Relaxed structures from a DFT study of a Ge vacancy near the interface of Al2O3 on Ge(001)

They can include metastable forms and reference structures, such as a clean host or a free molecule. Learned potentials proposed many of the starting structures, and made any amorphous part.

A periodic cell (Al52Ge95H4O90, charge -4), relaxed in r2SCAN:
241
Lattice="11.3521 0 0 0 11.3521 0 0.9681 0.4424 29.8057" pbc="T T T"
O 8.52 8.783 0.061
Ge 2.078 1.988 0.513
Ge 4.406 4.254 0.477
Ge 5.049 10.6 0.463
Ge 7.496 1.445 0.714
Ge 10.598 4.902 0.769
Ge 1.08 6.564 0.825
Ge 7.465 7.48 0.848
Ge 9.884 9.737 0.885
Ge 3.356 0.342 1.894
Ge 0.302 3.037 1.922
Ge 5.984 2.962 1.927
Ge 3.087 5.76 1.968
Ge 5.848 8.828 2.019
Ge 8.848 5.882 2.122
Ge 0.248 8.499 2.087
Ge 8.788 0.087 2.219
Ge 1.766 10.152 3.244
Ge 10.299 1.576 3.424
Ge 7.34 4.434 3.396
Ge 4.475 7.275 3.365
Ge 4.647 1.612 3.511
Ge 1.77 4.314 3.473
Ge 10.2 7.252 3.646
Ge 7.359 10.02 3.582
Ge 0.38 0.157 4.813
Ge 8.805 2.993 4.814
Ge 5.937 5.869 4.819
Ge 3.091 8.704 4.794
Ge 5.989 0.149 4.939
Ge 3.175 2.965 4.927
Ge 0.331 5.764 4.894
Ge 8.793 8.665 5.017
Ge 1.755 1.54 6.325
Ge 7.418 1.589 6.314
Ge 4.556 4.447 6.299
Ge 10.233 4.374 6.288
Ge 7.352 7.217 6.343
Ge 1.709 7.266 6.272
Ge 4.53 10.068 6.285
Ge 10.271 10.137 6.294
Ge 3.161 0.124 7.743
Ge 8.85 0.181 7.731
Ge 0.303 2.973 7.72
Ge 5.966 2.999 7.719
Ge 8.812 5.789 7.712
Ge 3.132 5.858 7.711
Ge 0.302 8.682 7.711
Ge 5.952 8.667 7.737
Ge 1.743 4.396 9.149
Ge 7.401 4.388 9.141
Ge 10.224 7.239 9.124
Ge 1.732 10.072 9.145
Ge 7.391 10.111 9.145
Ge 4.577 1.554 9.179
Ge 10.265 1.569 9.166
Ge 4.535 7.262 9.159
Ge 5.962 5.809 10.526
Ge 0.409 0.221 10.56
Ge 3.079 2.901 10.607
Ge 8.785 2.949 10.56
Ge 11.661 5.838 10.56
Ge 3.196 8.743 10.588
Ge 8.804 8.657 10.551
Ge 5.962 11.46 10.637
Ge 4.652 4.288 11.925
Ge 10.2 4.394 11.931
Ge 10.313 10.1 11.863
Ge 1.739 7.305 11.96
Ge 7.318 7.264 11.974
Ge 7.379 1.594 12.065
Ge 4.276 10.355 12.149
Ge 1.881 1.359 12.221
Ge 3.179 5.741 13.211
Ge 11.61 2.905 13.301
Ge 8.783 5.807 13.333
Ge 5.783 8.751 13.266
Ge 8.947 11.477 13.33
Ge 11.74 8.841 13.401
Ge 5.745 2.747 13.588
Ge 1.809 4.273 14.611
Ge 10.23 7.318 14.61
Ge 7.351 10.1 14.589
Ge 7.441 4.222 14.721
Ge 4.465 7.195 14.717
Ge 2.041 10.347 14.673
Ge 10.377 1.45 14.947
Ge 11.749 5.841 15.77
Ge 6.273 6.011 15.889
Ge 3.061 2.494 15.968
Ge 8.58 8.522 15.964
Ge 8.464 2.418 16.1
Ge 2.709 8.39 16.068
Ge 6.875 0.492 16.205
Ge 0.714 0.259 16.529
O 7.415 7.221 16.674
O 1.413 7.027 16.835
H 10.981 5.142 16.922
O 1.593 1.883 17.102
O 9.17 9.282 17.403
H 7.765 11.314 17.362
Ge 4.912 1.259 17.493
O 3.244 3.719 17.472
O 3.506 9.066 17.472
O 5.832 3.027 17.645
O 5.705 5.814 17.656
O 8.695 2.605 17.96
Al 4.776 4.351 18.136
O 11.636 10.951 18.103
O 6.442 9.158 18.216
Al 1.749 3.151 18.459
Al 6.589 7.319 18.451
Al 0.927 6.751 18.551
Al 4.729 9.117 18.636
Al 7.076 2.489 18.889
O 1.622 5.113 18.881
O 11.378 3.074 18.991
Al 8.36 9.298 18.962
O 5.895 1.145 19.179
O 10.697 6.19 19.347
O 1.249 8.268 19.269
O 8.083 7.522 19.402
Al 11.671 9.729 19.364
Al 9.854 2.242 19.49
O 5.023 7.63 19.54
O 4.399 4.705 19.793
O 10.044 9.116 19.868
O 4.448 10.358 19.892
Al 11.165 4.572 20.043
O 8.182 1.75 20.135
O 6.886 3.796 20.083
O 7.742 10.544 20.083
O 2.482 2.983 20.16
Al 6.073 11.115 20.195
Al 2.686 4.868 20.322
Al 9.742 7.394 20.327
O 10.294 0.692 20.574
O 9.708 3.734 20.654
O 1.361 10.661 20.692
Al 5.624 4.428 21.135
O 2.957 6.498 21.103
Al 3.09 10.452 21.055
Al 4.492 7.467 21.223
Al 8.588 0.325 21.279
O 1.034 4.902 21.327
Al 8.158 3.204 21.352
Al 11.645 0.415 21.633
O 5.618 6.125 21.687
O 11.153 7.336 21.742
Al 2.697 2.39 21.83
O 8.75 6.967 21.837
Al 1.377 6.56 21.922
O 6.21 11.475 21.943
O 3.431 0.646 21.98
O 4.538 3.314 22.038
O 3.511 8.969 21.983
O 6.253 8.506 22.117
O 0.968 1.879 22.309
Al 7.048 6.949 22.293
O 8.579 1.753 22.444
O 7.257 4.292 22.438
O 8.5 10.381 22.676
Al 4.884 0.593 23.026
Al 10.014 7.104 23.062
Al 6.763 9.879 23.091
O 11.27 10.895 23.153
O 2.56 3.247 23.475
O 1.717 6.68 23.587
Al 3.848 9.068 23.742
Al 4.279 3.471 23.791
O 5.096 10.382 23.853
Al 0.877 2.691 24.019
O 7.354 6.47 23.989
Al 9.749 10.277 23.97
Al 8.798 1.872 24.142
Al 7.097 4.602 24.151
O 10.356 5.797 24.248
O 9.983 8.471 24.175
O 4.823 1.833 24.273
O 10.258 2.887 24.361
O 4.424 7.609 24.392
O 5.272 4.78 24.537
O 7.347 2.764 24.627
O 2.576 10.023 24.623
Al 1.038 10.926 24.559
Al 12.106 5.926 24.723
O 7.135 9.154 24.837
O 1.302 1.247 25.05
O 9.016 11.639 24.951
O 0.837 4.231 25.16
Al 9.919 4.376 25.365
Al 4.895 6.356 25.442
Al 7.629 7.505 25.385
O 11.199 10.083 25.577
O 8.149 4.718 25.702
Al 10.7 8.273 25.94
Al 5.169 1.489 26.022
O 12.003 6.995 26.132
O 6.572 0.402 26.157
Al 6.42 10.003 26.276
O 3.717 0.594 26.422
Al 7.295 3.245 26.372
O 9.032 7.671 26.422
Al 3.242 10.155 26.354
O 6.332 6.903 26.475
O 2.751 3.114 26.631
O 3.759 5.894 26.715
Al 8.395 11.721 26.706
Al 2.125 1.454 26.768
O 5.627 2.994 26.811
Al 0.898 3.837 26.942
O 2.749 8.514 26.945
O 4.874 9.614 26.934
O 8.464 2.161 27.024
O 10.436 4.034 27.022
O 1.696 10.982 27.215
Al 2.129 6.845 27.267
O 7.925 9.999 27.311
Al 11.27 10.586 27.441
O 9.995 0.409 27.533
O 11.939 2.175 27.498
Al 3.452 4.36 27.602
O 10.717 8.921 27.652
Al 10.136 2.28 27.79
O 1.754 5.099 27.831
Al 8.982 8.705 27.973
Al 6.402 6.838 28.285
Al 3.863 8.615 28.427
O 6.267 5.199 28.865
O 7.992 7.494 28.901
H 5.58 10.531 28.92
O 2.632 1.384 28.956
O 2.53 7.337 28.964
O 5.233 7.794 29.045
Al 2.135 11.069 28.998
H 11.003 5.096 29.188
O 3.956 3.813 29.323
O 11.768 10.82 29.294
O 3.294 9.937 29.419
O 9.664 2.585 29.466
O 7.35 0.762 29.672

A periodic cell (Al52Ge95H4O90), relaxed in HSE06:
241
Lattice="11.3521 0 0 0 11.3521 0 0.9681 0.4424 29.8057" pbc="T T T"
O 8.557 8.712 0.082
Ge 2.085 1.95 0.519
Ge 4.405 4.21 0.482
Ge 5.046 10.541 0.48
Ge 7.491 1.404 0.696
Ge 10.635 4.857 0.772
Ge 1.105 6.533 0.82
Ge 7.49 7.427 0.842
Ge 9.905 9.691 0.866
Ge 3.376 0.308 1.911
Ge 5.998 2.919 1.929
Ge 0.354 3.016 1.949
Ge 3.114 5.73 1.963
Ge 5.885 8.783 2.024
Ge 8.882 5.838 2.121
Ge 0.276 8.466 2.08
Ge 8.818 0.054 2.19
Ge 1.802 10.1 3.242
Ge 10.346 1.524 3.4
Ge 7.384 4.381 3.387
Ge 4.519 7.229 3.356
Ge 4.677 1.574 3.523
Ge 1.821 4.286 3.482
Ge 10.236 7.212 3.636
Ge 7.398 9.988 3.565
Ge 0.417 0.108 4.807
Ge 8.869 2.949 4.79
Ge 5.991 5.832 4.804
Ge 3.141 8.661 4.786
Ge 6.042 0.111 4.933
Ge 3.222 2.934 4.94
Ge 0.374 5.72 4.879
Ge 8.825 8.626 4.997
Ge 1.762 7.204 6.25
Ge 1.806 1.486 6.316
Ge 7.499 1.542 6.286
Ge 10.292 4.323 6.276
Ge 4.631 4.415 6.293
Ge 7.409 7.168 6.335
Ge 4.592 10.018 6.27
Ge 10.307 10.074 6.279
Ge 8.9 0.123 7.731
Ge 0.361 2.92 7.714
Ge 6.081 2.983 7.675
Ge 8.881 5.742 7.7
Ge 3.202 5.826 7.712
Ge 0.328 8.59 7.667
Ge 6.005 8.615 7.73
Ge 3.23 11.425 7.725
Ge 4.693 1.536 9.087
Ge 7.501 4.346 9.146
Ge 1.798 4.36 9.127
Ge 10.279 7.17 9.136
Ge 1.777 9.967 9.053
Ge 7.444 10.04 9.144
Ge 10.316 1.522 9.164
Ge 4.617 7.21 9.177
Ge 3.265 2.919 10.522
Ge 6.058 5.756 10.541
Ge 0.458 11.422 10.477
Ge 8.86 2.886 10.597
Ge 0.387 5.769 10.578
Ge 8.861 8.605 10.562
Ge 3.174 8.651 10.565
Ge 6.051 11.489 10.602
Ge 2.093 1.23 11.901
Ge 10.403 10.012 11.871
Ge 4.781 4.231 11.963
Ge 10.368 4.251 11.958
Ge 1.785 7.22 12.025
Ge 7.366 7.236 11.992
Ge 4.27 10.376 11.953
Ge 7.454 1.551 12.118
Ge 3.339 5.711 13.244
Ge 5.72 8.798 13.328
Ge 9.068 11.427 13.312
Ge 0.522 2.657 13.354
Ge 8.886 5.716 13.362
Ge 0.44 8.762 13.457
Ge 5.84 2.708 13.668
Ge 7.491 9.996 14.518
Ge 1.986 4.179 14.598
Ge 10.32 7.21 14.663
Ge 7.503 4.226 14.776
Ge 4.519 7.178 14.803
Ge 2.098 10.223 14.751
Ge 10.52 1.345 14.982
Ge 11.864 5.722 15.829
Ge 6.336 6.006 16
Ge 8.659 8.448 16.017
Ge 7.216 0.45 16.068
Ge 8.661 2.472 16.108
Ge 2.726 8.303 16.155
Ge 3.157 2.648 16.272
Ge 0.809 11.555 16.581
O 7.491 7.211 16.713
Ge 5.295 1.544 16.949
O 1.472 6.948 16.866
H 11.099 4.988 16.953
O 1.754 1.857 17.203
O 5.992 3.194 17.348
O 9.152 9.353 17.395
H 7.739 11.312 17.419
O 3.471 9.067 17.517
O 3.39 3.694 17.733
O 5.734 5.893 17.724
O 8.729 2.559 17.971
O 11.632 10.975 18.117
O 6.389 9.182 18.154
Al 5.034 4.376 18.436
Al 6.567 7.395 18.519
Al 1.751 3.172 18.614
Al 0.895 6.763 18.596
Al 4.706 9.158 18.673
O 5.818 1.236 18.776
Al 7.077 2.593 18.81
O 1.541 5.101 18.918
O 11.348 3.076 19.016
Al 8.359 9.369 18.977
O 1.192 8.31 19.22
O 10.652 6.23 19.343
O 8.067 7.615 19.425
Al 11.643 9.767 19.402
Al 9.821 2.26 19.544
O 5.026 7.703 19.598
O 6.449 3.978 19.675
O 4.4 10.487 19.827
O 4.244 4.854 19.91
O 10.007 9.18 19.884
Al 11.144 4.617 20.044
O 7.66 10.692 19.956
Al 5.992 11.329 20.006
O 8.012 1.969 20.217
O 2.421 3.035 20.266
Al 2.583 4.942 20.412
Al 9.72 7.448 20.351
O 10.153 0.749 20.57
O 9.689 3.777 20.673
O 1.306 10.715 20.697
O 2.856 6.606 21.12
Al 3.06 10.515 21.05
Al 5.539 4.442 21.154
Al 8.322 0.371 21.342
Al 4.441 7.48 21.254
O 0.955 4.986 21.359
Al 11.532 0.454 21.631
Al 8.31 3.158 21.552
O 6.242 0.518 21.673
O 5.567 6.132 21.724
O 11.092 7.417 21.747
O 8.726 6.929 21.822
Al 2.659 2.378 21.889
O 3.429 0.678 21.965
Al 1.306 6.648 21.961
O 3.518 9.031 21.95
O 4.527 3.276 22.063
O 6.262 8.485 22.135
O 0.915 1.882 22.329
O 7.175 4.245 22.305
Al 7.025 6.929 22.278
O 8.679 1.722 22.523
O 8.371 10.392 22.699
Al 4.979 0.707 22.894
Al 9.968 7.103 23.073
O 11.221 10.89 23.137
Al 6.784 9.707 23.244
O 2.536 3.243 23.498
O 1.656 6.736 23.614
Al 3.887 9.143 23.703
O 5.189 10.455 23.67
Al 4.257 3.45 23.816
Al 9.718 10.269 23.947
Al 0.849 2.69 24.046
O 7.359 6.428 23.959
Al 7.057 4.583 24.096
Al 8.82 1.849 24.242
O 10.334 5.8 24.247
O 9.906 8.475 24.176
O 4.834 1.82 24.26
O 10.251 2.896 24.388
O 4.437 7.674 24.378
O 5.249 4.79 24.506
Al 1.032 10.914 24.531
O 7.342 2.781 24.552
O 2.612 10.057 24.599
Al 12.08 5.931 24.738
O 7.093 9.064 24.919
O 1.28 1.233 25.039
O 9.007 11.587 24.963
O 0.82 4.238 25.169
Al 9.903 4.388 25.382
Al 4.856 6.377 25.421
Al 7.628 7.4 25.417
O 11.217 10.052 25.557
O 8.123 4.715 25.665
Al 10.683 8.264 25.936
Al 5.169 1.446 26.004
O 11.977 6.985 26.15
O 6.571 11.703 26.163
Al 7.283 3.235 26.32
O 3.704 0.586 26.422
O 9.028 7.621 26.436
Al 6.42 9.959 26.355
Al 3.22 10.149 26.353
O 6.303 6.852 26.482
O 2.735 3.109 26.643
Al 2.107 1.447 26.739
O 3.723 5.886 26.69
Al 8.39 11.68 26.71
O 5.641 2.95 26.778
O 8.491 2.142 26.893
Al 0.883 3.837 26.949
O 4.848 9.607 26.949
O 10.42 4.039 27.033
O 2.728 8.513 26.953
O 1.683 10.98 27.206
Al 2.111 6.843 27.267
O 7.923 9.969 27.351
Al 11.259 10.575 27.419
O 11.922 2.167 27.476
O 9.981 11.746 27.536
Al 3.42 4.362 27.608
O 10.692 8.921 27.636
Al 10.123 2.268 27.754
O 1.741 5.094 27.851
Al 8.979 8.66 27.973
Al 6.38 6.81 28.294
Al 3.851 8.611 28.426
O 6.248 5.178 28.886
O 7.984 7.461 28.919
H 5.563 10.463 28.948
O 2.594 1.365 28.991
O 2.532 7.32 28.968
O 5.223 7.785 29.043
Al 2.124 11.047 28.98
H 11.019 5.005 29.21
O 11.763 10.781 29.282
O 9.591 2.571 29.415
O 3.952 3.773 29.354
O 3.279 9.925 29.435
O 7.327 0.717 29.711

A periodic cell (Al52Ge95H4O90), relaxed in HSE06:
241
Lattice="11.3521 0 0 0 11.3521 0 0.9681 0.4424 29.8057" pbc="T T T"
O 8.547 8.726 0.092
Ge 2.074 1.958 0.536
Ge 4.394 4.221 0.494
Ge 5.028 10.553 0.48
Ge 7.48 1.417 0.695
Ge 10.624 4.871 0.774
Ge 1.096 6.547 0.823
Ge 7.48 7.441 0.84
Ge 9.894 9.702 0.87
Ge 3.365 0.32 1.923
Ge 5.989 2.932 1.939
Ge 0.341 3.034 1.957
Ge 3.101 5.744 1.972
Ge 5.871 8.795 2.021
Ge 8.871 5.855 2.124
Ge 0.266 8.48 2.086
Ge 8.807 0.069 2.192
Ge 1.787 10.118 3.251
Ge 10.329 1.543 3.407
Ge 7.373 4.401 3.394
Ge 4.505 7.247 3.361
Ge 4.664 1.59 3.533
Ge 1.802 4.307 3.493
Ge 10.222 7.231 3.642
Ge 7.381 10.006 3.565
Ge 0.4 0.13 4.815
Ge 8.855 2.969 4.8
Ge 5.978 5.853 4.81
Ge 3.128 8.68 4.793
Ge 6.028 0.127 4.941
Ge 3.205 2.954 4.946
Ge 0.357 5.743 4.892
Ge 8.81 8.648 5.001
Ge 1.784 1.511 6.325
Ge 7.481 1.563 6.293
Ge 10.273 4.348 6.288
Ge 4.615 4.437 6.294
Ge 1.748 7.23 6.259
Ge 7.393 7.195 6.342
Ge 4.576 10.038 6.282
Ge 10.288 10.099 6.287
Ge 8.881 0.151 7.741
Ge 0.346 2.952 7.728
Ge 6.058 3.002 7.68
Ge 8.86 5.768 7.713
Ge 3.194 5.851 7.715
Ge 0.312 8.618 7.674
Ge 5.993 8.643 7.745
Ge 3.209 11.45 7.731
Ge 4.673 1.557 9.098
Ge 1.795 4.392 9.135
Ge 10.265 7.197 9.138
Ge 1.752 10.004 9.063
Ge 10.288 1.559 9.172
Ge 7.465 4.372 9.151
Ge 4.6 7.237 9.188
Ge 7.433 10.069 9.164
Ge 3.232 2.92 10.537
Ge 0.431 11.467 10.485
Ge 8.837 2.936 10.606
Ge 0.383 5.804 10.577
Ge 6.047 5.792 10.562
Ge 8.853 8.628 10.573
Ge 3.154 8.684 10.566
Ge 6.008 11.501 10.624
Ge 2.053 1.261 11.935
Ge 10.388 10.047 11.875
Ge 4.685 4.314 11.97
Ge 10.357 4.295 11.951
Ge 1.765 7.269 12.024
Ge 7.363 7.264 12.012
Ge 4.246 10.379 11.992
Ge 7.464 1.536 12.113
Ge 3.264 5.762 13.29
Ge 5.713 8.796 13.342
Ge 9.05 11.428 13.344
Ge 0.46 2.701 13.354
Ge 8.963 5.818 13.367
Ge 0.464 8.84 13.454
Ge 6.093 3.029 13.574
Ge 7.439 10.036 14.536
Ge 1.852 4.261 14.611
Ge 10.324 7.349 14.689
Ge 4.533 7.174 14.832
Ge 2.161 10.231 14.756
Ge 7.728 4.324 14.867
Ge 10.525 1.324 14.981
Ge 5.342 2.113 15.833
Ge 11.786 5.814 15.844
Ge 6.379 6.011 16.019
Ge 8.616 8.527 16.036
Ge 6.995 0.434 16.105
Ge 8.642 2.341 16.144
Ge 3.025 2.763 16.192
Ge 2.74 8.305 16.189
Ge 0.847 11.533 16.566
O 7.522 7.228 16.713
O 1.473 6.963 16.885
H 11.012 5.077 16.956
O 1.756 1.832 17.157
O 5.957 3.24 17.156
O 9.081 9.482 17.388
O 3.469 9.077 17.544
H 7.123 11.346 17.539
O 3.351 3.674 17.699
O 5.739 5.897 17.715
O 8.701 2.48 17.975
O 6.391 9.152 18.148
O 11.679 10.938 18.094
Al 5.032 4.321 18.369
Al 6.549 7.384 18.548
Al 1.754 3.144 18.618
Al 0.905 6.755 18.62
Al 4.719 9.18 18.693
Al 7.002 2.469 18.793
O 5.79 1.255 18.902
O 1.535 5.085 18.918
O 11.344 3.055 18.991
Al 8.333 9.377 18.991
O 1.205 8.297 19.25
O 10.656 6.22 19.342
O 8.07 7.61 19.422
Al 11.656 9.758 19.411
Al 9.808 2.244 19.545
O 6.439 3.944 19.571
O 5.02 7.702 19.601
O 4.244 4.826 19.849
O 10.011 9.169 19.859
O 4.407 10.455 19.885
Al 11.16 4.602 20.036
O 7.638 10.677 19.985
Al 5.968 11.38 20.056
O 8.03 1.964 20.236
O 2.415 3.017 20.264
Al 9.725 7.443 20.345
Al 2.601 4.926 20.405
O 10.165 0.727 20.556
O 9.716 3.763 20.678
O 1.307 10.706 20.706
Al 5.549 4.413 21.079
O 2.885 6.577 21.131
Al 3.059 10.495 21.071
Al 8.322 0.356 21.348
Al 4.463 7.477 21.265
O 0.969 4.979 21.354
Al 11.53 0.446 21.634
Al 8.343 3.135 21.558
O 5.594 6.101 21.673
O 11.104 7.408 21.739
O 6.269 0.448 21.77
O 8.733 6.938 21.823
Al 2.667 2.362 21.885
O 3.431 0.662 21.989
O 4.527 3.283 22.037
Al 1.324 6.64 21.955
O 3.495 9.005 21.975
O 6.227 8.458 22.14
O 0.918 1.873 22.331
O 7.188 4.222 22.277
Al 7.029 6.914 22.264
O 8.719 1.699 22.53
O 8.38 10.358 22.696
Al 4.967 0.671 22.934
Al 9.983 7.1 23.067
O 11.218 10.881 23.142
Al 6.764 9.714 23.215
O 2.543 3.235 23.492
O 1.652 6.74 23.613
Al 3.865 9.111 23.721
O 5.163 10.421 23.714
Al 4.267 3.449 23.788
O 7.353 6.414 23.947
Al 9.71 10.254 23.94
Al 0.856 2.686 24.04
Al 7.06 4.569 24.069
Al 8.831 1.837 24.246
O 10.338 5.793 24.245
O 9.924 8.465 24.179
O 4.829 1.821 24.266
O 10.258 2.89 24.395
O 4.423 7.644 24.392
O 7.346 2.769 24.538
O 5.257 4.776 24.5
Al 1.025 10.905 24.533
O 2.598 10.044 24.614
Al 12.084 5.926 24.737
O 7.09 9.056 24.901
O 1.28 1.226 25.039
O 9.008 11.573 24.965
O 0.831 4.234 25.17
Al 9.903 4.385 25.378
Al 4.86 6.352 25.426
Al 7.623 7.394 25.402
O 11.22 10.047 25.571
O 8.123 4.706 25.651
Al 10.685 8.258 25.936
Al 5.163 1.448 26.009
O 11.98 6.979 26.153
O 6.565 11.701 26.157
Al 7.283 3.229 26.302
Al 6.41 9.954 26.33
O 3.7 0.584 26.43
O 9.022 7.616 26.428
Al 3.216 10.147 26.357
O 6.306 6.842 26.482
Al 2.097 1.441 26.73
O 2.73 3.101 26.661
O 3.727 5.877 26.703
Al 8.385 11.671 26.704
O 5.647 2.948 26.782
O 8.492 2.135 26.879
Al 0.88 3.833 26.949
O 10.419 4.039 27.032
O 2.725 8.512 26.964
O 4.846 9.606 26.955
O 1.68 10.98 27.217
Al 2.111 6.839 27.27
O 7.91 9.962 27.341
Al 11.253 10.569 27.42
O 11.915 2.161 27.475
O 9.971 11.738 27.545
Al 3.413 4.358 27.618
O 10.683 8.912 27.642
Al 10.117 2.264 27.748
O 1.736 5.09 27.859
Al 8.967 8.656 27.957
Al 6.376 6.812 28.293
Al 3.854 8.615 28.429
O 6.245 5.186 28.904
O 7.981 7.464 28.921
H 5.546 10.482 28.945
O 2.58 1.366 29.021
O 2.535 7.317 28.975
Al 2.119 11.048 28.987
O 5.224 7.789 29.051
H 11.006 5.015 29.213
O 11.757 10.778 29.288
O 9.578 2.577 29.409
O 3.945 3.777 29.371
O 3.274 9.923 29.444
O 7.309 0.731 29.722

A periodic cell (Al52Ge95H4O90, charge -1, net moment 1 μB), relaxed in HSE06:
241
Lattice="11.3521 0 0 0 11.3521 0 0.9681 0.4424 29.8057" pbc="T T T"
O 8.533 8.726 0.084
Ge 2.067 1.943 0.527
Ge 4.396 4.215 0.484
Ge 5.027 10.529 0.468
Ge 7.472 1.403 0.691
Ge 10.62 4.856 0.768
Ge 1.092 6.531 0.819
Ge 7.478 7.428 0.83
Ge 9.886 9.69 0.868
Ge 3.354 0.29 1.903
Ge 5.982 2.917 1.93
Ge 0.332 3.016 1.952
Ge 3.096 5.724 1.968
Ge 5.867 8.772 2.017
Ge 8.864 5.837 2.115
Ge 0.256 8.461 2.076
Ge 8.797 0.054 2.188
Ge 1.776 10.089 3.247
Ge 10.318 1.524 3.405
Ge 7.367 4.38 3.387
Ge 4.502 7.221 3.359
Ge 4.65 1.561 3.509
Ge 1.796 4.285 3.486
Ge 10.219 7.211 3.633
Ge 7.378 9.983 3.559
Ge 0.388 0.102 4.806
Ge 8.839 2.943 4.801
Ge 5.969 5.82 4.809
Ge 3.12 8.648 4.788
Ge 6.008 0.1 4.922
Ge 3.193 2.913 4.926
Ge 0.35 5.725 4.884
Ge 8.81 8.625 4.993
Ge 1.772 1.478 6.313
Ge 7.446 1.532 6.285
Ge 10.27 4.324 6.274
Ge 4.603 4.379 6.279
Ge 1.746 7.197 6.266
Ge 7.393 7.169 6.325
Ge 4.566 10.008 6.271
Ge 10.28 10.079 6.291
Ge 8.841 0.124 7.727
Ge 0.336 2.921 7.707
Ge 6.022 2.949 7.699
Ge 8.851 5.736 7.692
Ge 3.181 5.77 7.7
Ge 0.327 8.613 7.676
Ge 5.989 8.609 7.72
Ge 3.198 11.419 7.718
Ge 4.627 1.5 9.138
Ge 10.246 1.548 9.13
Ge 7.451 4.335 9.131
Ge 4.609 7.159 9.124
Ge 10.274 7.168 9.097
Ge 1.764 9.999 9.089
Ge 1.801 4.308 9.152
Ge 7.399 10.045 9.164
Ge 0.368 11.482 10.435
Ge 6.045 5.746 10.542
Ge 0.372 5.758 10.521
Ge 3.186 8.576 10.487
Ge 8.848 8.583 10.513
Ge 3.199 2.838 10.62
Ge 8.823 2.931 10.593
Ge 5.976 11.451 10.653
Ge 10.367 10.016 11.795
Ge 10.303 4.351 11.945
Ge 1.793 7.187 11.94
Ge 1.792 1.323 12.032
Ge 4.687 4.293 11.988
Ge 7.42 7.193 11.976
Ge 4.373 10.079 11.998
Ge 7.458 1.517 12.102
Ge 11.687 2.828 13.328
Ge 3.288 5.77 13.313
Ge 5.865 8.63 13.272
Ge 0.675 8.954 13.26
Ge 9.07 11.405 13.301
Ge 9.032 5.906 13.361
Ge 6.166 3.074 13.58
Ge 2.591 10.865 13.695
Ge 7.452 10.029 14.496
Ge 1.819 4.294 14.609
Ge 10.461 7.501 14.624
Ge 4.511 7.271 14.84
Ge 10.579 1.268 14.918
Ge 7.811 4.364 14.886
Ge 5.357 2.16 15.816
Ge 11.776 5.874 15.838
Ge 6.391 6.066 15.994
Ge 8.668 8.576 16.003
Ge 6.96 0.434 16.059
Ge 8.686 2.277 16.142
Ge 3.04 2.832 16.197
Ge 2.527 8.594 16.159
O 7.56 7.275 16.676
Ge 1.068 11.47 16.677
H 10.884 5.118 16.85
O 1.408 6.965 16.936
O 1.815 1.913 17.231
O 5.997 3.199 17.21
O 9.098 9.513 17.387
O 3.487 9.192 17.479
H 7.004 11.341 17.5
O 3.401 3.766 17.687
O 5.811 5.903 17.718
O 8.723 2.426 17.981
O 6.406 9.172 18.174
O 11.737 10.948 18.177
Al 5.078 4.343 18.374
Al 6.561 7.399 18.543
Al 1.788 3.185 18.625
Al 0.913 6.757 18.64
Al 4.711 9.201 18.664
Al 7.003 2.439 18.8
O 1.55 5.09 18.948
O 5.799 1.232 19.018
O 11.37 3.064 19.018
Al 8.35 9.38 18.979
O 1.245 8.286 19.31
O 10.666 6.217 19.365
O 8.082 7.616 19.419
Al 9.832 2.253 19.536
Al 11.684 9.741 19.462
O 6.477 3.933 19.593
O 4.998 7.71 19.568
O 4.283 4.845 19.86
O 10.029 9.164 19.865
O 4.418 10.433 19.91
O 7.685 10.67 20.008
Al 11.181 4.603 20.057
Al 6 11.32 20.121
O 8.056 1.937 20.246
O 2.453 3.036 20.273
Al 9.73 7.442 20.348
Al 2.635 4.936 20.417
O 10.209 0.727 20.57
O 9.725 3.763 20.684
O 1.329 10.693 20.754
Al 5.582 4.429 21.086
Al 3.078 10.488 21.091
O 2.911 6.577 21.156
Al 4.48 7.494 21.248
Al 8.464 0.337 21.318
O 0.991 4.982 21.377
Al 8.347 3.129 21.55
Al 11.572 0.453 21.657
O 5.628 6.131 21.665
O 11.116 7.408 21.746
O 8.738 6.963 21.829
Al 2.693 2.38 21.89
O 6.253 11.591 21.895
O 3.433 0.666 22.006
O 4.552 3.297 22.045
Al 1.34 6.647 21.962
O 3.502 9.002 21.997
O 6.224 8.509 22.112
O 0.941 1.89 22.339
O 7.201 4.218 22.281
Al 7.035 6.975 22.27
O 8.728 1.693 22.528
O 8.454 10.358 22.664
Al 4.922 0.631 23.002
Al 9.994 7.104 23.068
Al 6.747 9.849 23.108
O 11.233 10.898 23.161
O 2.564 3.245 23.502
O 1.653 6.76 23.624
Al 3.853 9.085 23.747
Al 4.288 3.456 23.792
O 5.117 10.404 23.807
O 7.358 6.433 23.942
Al 9.723 10.253 23.95
Al 0.876 2.693 24.047
Al 7.077 4.584 24.064
Al 8.836 1.839 24.242
O 10.344 5.791 24.244
O 9.948 8.464 24.182
O 4.823 1.825 24.287
O 10.266 2.891 24.398
O 4.419 7.616 24.393
O 7.349 2.77 24.531
O 5.277 4.777 24.507
O 2.581 10.031 24.628
Al 1.025 10.912 24.555
Al 12.086 5.931 24.738
O 7.107 9.107 24.835
O 9.004 11.576 24.964
O 1.291 1.234 25.051
O 0.841 4.239 25.172
Al 9.904 4.386 25.376
Al 4.873 6.344 25.433
Al 7.615 7.454 25.368
O 8.129 4.704 25.644
O 11.206 10.056 25.579
Al 10.683 8.258 25.937
Al 5.155 1.458 26.029
O 11.979 6.979 26.159
O 6.561 11.722 26.157
Al 7.283 3.23 26.291
Al 6.402 9.969 26.27
O 3.697 0.584 26.446
O 9.012 7.632 26.41
Al 3.22 10.147 26.359
O 6.317 6.869 26.467
O 2.73 3.099 26.669
O 3.74 5.872 26.711
Al 8.378 11.674 26.702
Al 2.097 1.441 26.753
O 5.647 2.96 26.788
O 8.491 2.14 26.878
O 4.853 9.604 26.934
Al 0.881 3.834 26.951
O 10.421 4.043 27.031
O 2.731 8.507 26.962
O 1.672 10.974 27.215
Al 2.115 6.837 27.271
O 7.897 9.963 27.313
Al 11.243 10.568 27.427
O 11.908 2.165 27.481
O 9.963 11.739 27.55
Al 3.419 4.355 27.622
O 10.674 8.91 27.644
Al 10.111 2.267 27.75
O 1.74 5.091 27.858
Al 8.952 8.662 27.943
Al 6.379 6.814 28.278
Al 3.858 8.609 28.423
O 6.235 5.187 28.886
O 7.982 7.46 28.906
H 5.566 10.454 28.927
O 2.574 1.359 29
O 2.536 7.315 28.973
O 5.228 7.787 29.043
Al 2.114 11.038 28.983
H 11.006 5.005 29.204
O 11.753 10.772 29.288
O 9.569 2.574 29.409
O 3.945 3.765 29.366
O 3.28 9.922 29.432
O 7.306 0.716 29.712
